Simulation summary

[r2SCAN] In₄NSb₃ (R3m), at 3 GPa: relative volume change = -5.406 %
[r2SCAN+D3(BJ)] S₇TeW₃Zr (P3m1), at 1 GPa: relative volume change = -2.116 %
[r2SCAN] Ni₃Sn (P6₃/mmc), at 4 GPa: relative volume change = -2.028 %
[r2SCAN] Ge₃Y₅ (P6₃/mcm), at 6 GPa: relative volume change = -6.821 %
[r2SCAN+D3(BJ)] NbPt2SSe5 (P3m1), at 3 GPa: relative volume change = -6.913 %
[HSE06] ordered AlSb₀.₅P₀.₅ (I4̄2d), at 1 GPa: relative volume change = -1.522 %
[r2SCAN] BaCoGa₆ (P4/mmm), at 10 GPa: relative volume change = -10.12 %
[PBEsol] Mn3Sn (P63/mmc), at 4 GPa: relative volume change = -2.201 %
[r2SCAN] ordered In₀.₇₅Ga₀.₂₅As (I4/mmm), at 2 GPa: relative volume change = -2.524 %
[r2SCAN] Bi₂NiSc (P4/nmm), at 0.5 GPa: relative volume change = -0.672 %
[r2SCAN] CoIrLu₂ (P4/mmm), at 2.5 GPa: relative volume change = -1.846 %
[HSE06+D3] Ga₂InSe₂Te (P3m1), at 1.5 GPa: relative volume change = -6.112 %
[rev-vdW-DF2] F₃P (P6₃), at 1 GPa: relative volume change = -13.11 %
[HSE06] HgS₂TeZn₂ (I4̄m2), at 3 GPa: relative volume change = -4.514 %
[r2SCAN] C₂HfTi₂ (P3m1), at 10 GPa: relative volume change = -5.870 %
[r2SCAN] RuSc₆Se₂ (P6̄2m), at 3 GPa: relative volume change = -3.356 %
[r2SCAN] chalcopyrite As₂CdGe, at 0.5 GPa: relative volume change = -0.784 %
[r2SCAN] Sr2CuZn2Sb3 (P63/mmc), at 2 GPa: relative volume change = -3.710 %
[HSE06+D3] C₅H₅NO (P4₁2₁2), at 2 GPa: relative volume change = -10.89 %
[HSE06+D3] XeF4 (I4/m), at 4 GPa: relative volume change = -17.97 %
[r2SCAN] Co2AuSn4 (R-3m), at 10 GPa: relative volume change = -7.120 %
[r2SCAN] Sn13C (I-4m2), at 4 GPa: relative volume change = -6.902 %
[r2SCAN] Al₃CoCu₈Ti₄ (P4/mmm), at 4 GPa: relative volume change = -2.646 %
[r2SCAN+D3(BJ)] S₂Se₂SnW (R3m), at 1.5 GPa: relative volume change = -3.624 %
[r2SCAN] Pb₅S₂SeTe₂ (I4mm), at 2 GPa: relative volume change = -4.742 %
[PBEsol] Fe₂NNiPt (P4/mmm), at 10 GPa: relative volume change = -3.680 %
[PBEsol] Cr₃Hf₂N₆Nb (P3m1), at 7.5 GPa: relative volume change = -2.589 %
[r2SCAN+D3(BJ)] Se₂TaTe₂Zr (P3̄m1), at 0.5 GPa: relative volume change = -1.497 %
[r2SCAN] NbW7 (P4/mmm), at 12 GPa: relative volume change = -3.655 %
[r2SCAN] AuMo₂ (I4/mmm), at 20 GPa: relative volume change = -6.823 %
[r2SCAN+rVV10] Ge3Si3C4 (R3m), at 1 GPa: relative volume change = -1.475 %
[r2SCAN] CoH₆K₂Mg (P3̄m1), at 2.5 GPa: relative volume change = -9.031 %